Calculated properties

HgZn$_{15}$Ga$_{2}$Al$_{2}$S$_{16}$Cl$_{12}$ in #81; r2SCAN+rVV10; incompressibility: 31 GPa